We ran r2SCAN on a fluorine dopant on an oxygen site (F(O)) in wurtzite zinc oxide (C3v-symmetric defect, net charge +1) and found that its average distance between the defect F atom and 4 neighboring Zn atoms is 2.165 Å and its total spin moment m_spin is 0 Bohr magnetons.